Calculated properties

formula & system & method & remark & result \\
\hline
freestanding HfO$_{2}$ membrane with (110) faces and 16 cation layers, derived from the monoclinic P21/c polymorph & without adsorbed species & r2SCAN+rVV10 & not checked against measurements; the k-mesh can miss a band edge & electron affinity from the bulk CBM, averaged over both surfaces 1.65 eV \\
a free-standing (101) film of 6 cation layers cut from polar orthorhombic (Pca21) ZrO2 & polar axis c, with 3 H2O taken up on each face and 1 × (H⁺ taken off on the positive face and H⁺ added on the negative face) per 37 Å² cell & HSE06 on r2SCAN+rVV10 geometries & not checked against measurements; sensitive to the arrangement of H; the k-mesh can miss a band edge & bulk-referenced electron affinity (positive polarization face) 2.02 eV; E$_{vac}$ − E$_{CBM}$(bulk) at the negative polar face 0.64 eV \\
isolated slab with 12 metal-atom layers built from bulk non-polar Pbcn Hf$_{0.5}$Zr$_{0.5}$O$_{2}$ in the (101) orientation & indexing cell: 4.9 × 5.7 × 5.2 Å, cation order: alternating Hf/Zr planes, adsorbates: none & one-shot HSE06 on r2SCAN+rVV10 orbitals and geometries & not checked against measurements; the k-mesh can miss a band edge & EA (bulk band edge, higher-vacuum-level surface) 1.74 eV; E$_{vac}$ − E$_{CBM}$(bulk) at the face with the lower vacuum level 1.67 eV \\
5-cation-layer free-standing (001) slab of C2/m θ-Al$_{2}$O$_{3}$ & indexed with a = 11.8 Å, b = 2.9 Å, c = 5.6 Å, no adsorbates & HSE06 on r2SCAN+rVV10 geometries & not checked against measurements; the k-mesh can miss a band edge & EA (bulk band edge, higher-vacuum-level surface) 2.74 eV; E$_{vac}$ − E$_{CBM}$(bulk) at the face with the lower vacuum level 2.39 eV \\
a free-standing (112) film of 6 cation layers cut from anatase (I41/amd) TiO2 & bare & one-shot HSE06 on r2SCAN+rVV10 orbitals and geometries & not checked against measurements; one-shot gaps come out too wide in this compound; the k-mesh can miss a band edge & electron affinity χ (two-surface average) 4.65 eV; calculated bandgap (counting any surface states) 4.22 eV \\
a free-standing (10-10) film of 3 cation layers cut from wurtzite (P63mc) GaN & bare & r2SCAN+rVV10 & not checked against measurements; the k-mesh can miss a band edge & electron affinity from the bulk CBM, averaged over both surfaces 3.84 eV \\
(11$\bar{2}$0)-cut slab of B4 (wurtzite, P63mc) ZnO with 5 cationic layers and vacuum on both sides & without adsorbed species & one-shot HSE06 on r2SCAN+rVV10 orbitals and geometries & not checked against measurements; the k-mesh can miss a band edge & electron affinity from the bulk CBM, averaged over both surfaces 4.79 eV \\
unsupported (001) thin film of β-phase (C2/m) Ga$_{2}$O$_{3}$ with a thickness of 6 cation layers & Miller indices based on a 12.2 × 3.0 × 5.8 Å unit cell, relaxed in-plane lattice constants, areas taken before relaxation, unpassivated & r2SCAN+rVV10 & not checked against measurements; the k-mesh can miss a band edge & electron affinity from the bulk CBM, averaged over both surfaces 6.78 eV \\
(0001)-cut slab of B4 (wurtzite, P63mc) AlN with 6 cationic layers and vacuum on both sides & (2×2) surface cell of 33 Å², F⁻ added to the positive face and H⁺ to the negative face, 2 of each & HSE06 on r2SCAN+rVV10 geometries & not checked against measurements; sensitive to the arrangement of H; the k-mesh can miss a band edge & bulk-referenced electron affinity (positive polarization face) 2.74 eV; E$_{vac}$ − E$_{CBM}$(bulk) at the negative polar face 2.24 eV \\
a free-standing (001) film of 7 cation layers cut from rutile (P42/mnm) SnO2 & bare & r2SCAN+rVV10 & not checked against measurements; the k-mesh can miss a band edge & electron affinity from the bulk CBM, averaged over both surfaces 4.87 eV \\